At the r²SCAN + Landauer transport level, interstitial O at the asymmetric 52.2° grain boundary (3 -4 0)/(2 -11 10) (Σ75) in bcc Mo (site ranked 119 of 142 from the most stable by a learned potential, 0.67 solute atoms per nm²) (remark: this method missed its lab check on pure metals' clean boundaries) shows a specific resistance added to the clean boundary's of 0.029 fΩ m², a specific resistance of 0.974 fΩ m², a mean electron reflection probability (incident from the (3 -4 0) grain) of 53.8 %, a mean electron reflection probability (incident from the (2 -11 10) grain) of 53.1 % and a Landauer conductance per area of 0.5485 ×10¹⁵ S/m².